First-principles data

BaTixGe1−xO3 (x = 0.5)/LaGaxIn1−xO3 (x = 0.5) heterostructure, strained to LaScO3 (001) by a dielectric-dependent hybrid + spin-orbit coupling => Ev(first layer) - Ev(second layer) 0.269 eV, computed band gap Eg of the first layer 3.930 eV, computed band gap Eg of the second layer 5.232 eV